Simulation summary

## wurtzite GaN (P63mc, no. 186), complex of Ca replacing Ga and Fe replacing Ga (Ca_Ga–Fe_Ga), charge +1, spin 5/2, about Cs symmetry, nucleus: N with 3 Ga at 1.97 Å and 1 Ca at 2.31 Å, 5.3 Å from the atom with the most spin
r²SCAN on HSE06 geometries results
remark: the ground state is unsure; in a test radical the isotropic part was over 25% off the all-electron value
¹⁴N isotropic hyperfine coupling constant: 7.76 MHz
¹⁴N anisotropic hyperfine constant b (A∥ = a + 2b): 5.74 MHz

## wurtzite AlN (P63mc, no. 186), Pd replacing Al (Pd_Al), charge +2, spin 1/2, about Cs symmetry, nucleus: N with 3 Al at 1.96 Å and 1 Pd at 2.00 Å, 2.0 Å from the atom with the most spin
DD-PBE0 on HSE06 geometries results
¹⁴N isotropic hyperfine coupling constant: 1.07 MHz
¹⁴N anisotropic hyperfine constant b (A∥ = a + 2b): 2.23 MHz
¹⁴N NQCC: 5.48 MHz
integrated spin magnetization in the atom's Voronoi volume: 0.003 electrons

## BN (F-43m, no. 216), complex of Mg replacing B and an interstitial H atom (Mg_B–H_i), charge +1, spin 1/2, about Cs symmetry, nucleus: N with 4 B at 1.55 to 1.57 Å, 2.36 Å from the atom with the most spin, mean of 2 alike
DFT-HSE06 results
remark: probably depends on the cell's size
¹⁴N isotropic hyperfine coupling constant: 3.67 MHz
¹⁴N anisotropic hyperfine constant b (A∥ = a + 2b): 3.98 MHz
¹⁴N NQCC: 0.49 MHz
η_EFG: 0.09
integrated spin magnetization in the atom's Voronoi volume: 0.061 electrons
net s-electron spin within the atom's projector augmented-wave sphere: 0.002 electrons